According to PBEsol, a substitutional Sn impurity at the Ga site (site 1 of 2) in monoclinic In5Ga2As7 in Cm (1-in-6 replacement) (remark: doubtful) has a ΔE_sub of 0.5 eV.

According to r2SCAN+D3(BJ), Cl substituting for S (site 2 of 7) in TiSn3S7Te in P3m1 (1 in 21) has a density of states N(E) averaged over approximately EF ± 0.4 eV of 0.365 states/eV per atom.